Computed values

## Hf3TiP4 in P3m1
DFT (r2SCAN) results
Re(ε) at 633 nm: -1.9
optical dielectric constant (imaginary part, 633 nm): 20